rutile germanium(IV) oxide, H in an interstitial position, charge state +1 by HSE06 => distance between H and its nearest O neighbour 0.99 Å, k_stretch(H–O) for the nearest O 39.1 eV/Å², interatomic distance r_H–O (2nd nearest O) 1.94 Å, H–O stretching force constant for the 2nd nearest O atom -2.0 eV/Å², d(H–O) for the 3rd–4th nearest O atoms 2.13 Å, H–O stretching force constant for the 3rd to 4th nearest O atoms -0.5 eV/Å²